Simulation summary

A neutral Sn-on-Zn antisite (Sn_Zn) (6-fold site) in Zn4SnGeO8 (C2/m) (28-atom supercell, elemental reference states) was studied in DFT-LDA (remark: doubtful: it includes the strain energy of another functional's geometry), where its formation energy equals 2.59 eV.
YNiAl2 (Cmcm) was studied in DFT (r2SCAN), where its density equals 4.720 g/cm³, its mean distance to the nearest neighbour equals 2.541 Å, its lattice constant a equals 4.024 Å, its lattice constant b equals 10.31 Å, its lattice constant c equals 6.834 Å and its mean distance from Al to its 4 nearest neighbours equals 2.512 Å.
Within DFT (r2SCAN), the (111) surface of Ti6Ga2O (Fm-3m) (9.3 Å film) is found to have a mean distance to the nearest neighbour of 2.245 Å, a distance between the film's outermost nuclei of 7.275 Å and a shortest distance between two atoms of 2.057 Å.
Within DFT (r2SCAN), the neutral O self-interstitial (O_i) in ZnMnAsO (P4/nmm) (32-atom supercell) is found to have a density of states within about 0.4 eV of the Fermi level of 0.325 states/eV per atom, a spin polarisation near the Fermi level of 9.32 % and a largest spin moment on one atom of 4.120 μB.
The (110) surface of Zr2Ta2Rh (I4/mmm) (9.4 Å film) was studied in hybrid DFT (HSE06), where its density of states within about 0.2 eV of the Fermi level equals 0.563 states/eV per atom.
Within DFT-LDA, Cd incorporated on the Ga sublattice (Cd_Ga) in AuCu2GaTe4 (I-42m) (1 of 4 replaced) (remark: doubtful: it includes the strain energy of another functional's geometry) is found to have a substitution energy of 0.99 eV.
A neutral Pt-on-As antisite (Pt_As) (5-fold site) in BaPtAuAs2 (P4/nmm) (30-atom supercell, elemental reference states) was studied in DFT (r2SCAN), where its formation energy equals 1.32 eV.
A neutral C vacancy defect (Vac_C) (site 2 of 3) in NbSi4C5 (I-4m2) (50-atom supercell) was studied in hybrid DFT (HSE06) (remark: doubtful: the cells may differ in a second way, such as a distortion that only some of them made, so their differences needn't come from the stated change), where its density of states within about 0.4 eV of the Fermi level equals 0.204 states/eV per atom.
RbCuF3 (I4/mcm) was studied in HSE03, where its bulk modulus equals 35 GPa.
Within DFT (r2SCAN), the neutral Br self-interstitial (Br_i) in TlGeSbBr6 (P312) (27-atom supercell, elemental reference states) is found to have a formation energy of 0.73 eV.
Within hybrid DFT (HSE06), a (110) slab of zirconia (ZrO2) (C2/m) (thickness t = 9.0 Å) is found to have an electron affinity of 2.28 eV. Experimentally, ZrO2 (phase not stated) has an electron affinity of 2.07 eV.
Within DFT (r2SCAN), Sc4CNSe2 (P2/m) is found to have a density of states within about 0.4 eV of the Fermi level of 0.280 states/eV per atom.
A neutral H interstitial in Si (P2221) (72-atom cell) was studied in DFT (PBEsol), where its net spin moment of the cell equals 1 μB and its largest spin moment on one atom equals 0.124 μB.
Within BEEF-vdW, Lu incorporated on the Ca sublattice (Lu_Ca) in calcium tungstate (CaWO4) (C2/c) (1 of 4 replaced) is found to have a net spin moment of the cell of 1 μB.
Within DFT (r2SCAN), Sr3Al3Ge2NbO14 (P321) is found to have a median energy of the optical transitions of 10.40 eV.
Pb incorporated on the As sublattice (Pb_As) in AuBi2As (R3m) (1 of 7 replaced) was studied in DFT (r2SCAN), where its lattice constant a equals 4.100 Å, its lattice constant c equals 22.18 Å, its mean distance from the doped site to its 6 nearest neighbours equals 3.218 Å and its change in volume per atom equals 2.198 %.
Within DFT (PBEsol), a neutral Sb-on-In antisite in InAu2Sb (P-6m2) (32-atom cell, from the pure elements) (remark: doubtful) is found to have a formation energy of 0.61 eV.
a (110)-oriented CrNi4 surface (I4/m) (thickness t = 11.7 Å) was studied in optB88-vdW, where its work function equals 4.20 eV.
BaAu2O2 (I4_1/amd) was studied in DFT-LDA, where its calculated widest gap near the Fermi level equals 1.449 eV and its calculated gap between filled and empty levels equals 1.449 eV.
Within r2SCAN+D3(BJ), a free-standing 2D crystal of CuS2C2O6F6 (P-1) (1L) is found to have a magnetic moment of 0.06 μB/atom.
Within hybrid DFT (HSE06), a neutral P vacancy defect (Vac_P) in YRh5SnP2 (P4/mmm) (36-atom supercell) is found to have a density of states within about 0.4 eV of the Fermi level of 0.377 states/eV per atom.
The (100) surface of Co2Al (Cmmm) (6.0 Å film) was studied in DFT (PBEsol), where its density of states within about 0.2 eV of the Fermi level equals 1.159 states/eV per atom, its spin polarisation near the Fermi level equals -54.50 % and its largest spin moment on one atom equals 1.729 μB.
a (001)-oriented CaCuO2 surface (Cmcm) (thickness t = 7.7 Å) was studied in r2SCAN+D3(BJ)-ATM, where its electron affinity equals 3.64 eV.
A free-standing 2D crystal of sodium hexachloropalladate(IV) (Na2PdCl6) (R-3) (4-layer stack) was studied in rVV10, where its electron affinity equals 6.38 eV.
Within DFT (PBEsol), Li3Ag2Cu (Amm2) is found to have a formation energy of -0.09 eV/atom.
a (010)-oriented La2ZnSi surface (P2_1/m) (thickness t = 4.1 Å) was studied in DFT (r2SCAN), where its density of states within about 0.2 eV of the Fermi level equals 0.873 states/eV per atom.
a (11-20)-oriented In3GaP2Sb2 surface (R3m) (thickness t = 8.6 Å) was studied in DFT (r2SCAN), where its calculated band gap equals 1.32 eV.
Within hybrid DFT (HSE06), the (101) surface of Mg2TiAu3 (P4/mmm) (6.0 Å film) (remark: doubtful) is found to have a work function of 3.78 eV.
Ni substituting for Cu in AgCuHgGeS4 (I-4) (1 in 4) was studied in DFT (r2SCAN), where its net spin moment of the cell equals 1.074 μB and its largest spin moment on one atom equals 0.873 μB.
Within HSE06+D3, Mo2SSeTe2 (Cm) is found to have a mean spacing of the layers of 6.856 Å.
MnFeIr4Ga8 (C2/m) was studied in DFT (PBEsol), where its density equals 11.57 g/cm³, its mean distance to the nearest neighbour equals 2.512 Å, its lattice constant a equals 13.64 Å, its lattice constant b equals 4.214 Å, its lattice constant c equals 7.300 Å and its β of the conventional cell equals 100.5 °.
Within rVV10, the neutral Sc self-interstitial (Sc_i) in ScHf3Te8 (C2/m) (24-atom supercell) is found to have a density of states within about 0.4 eV of the Fermi level of 0.289 states/eV per atom.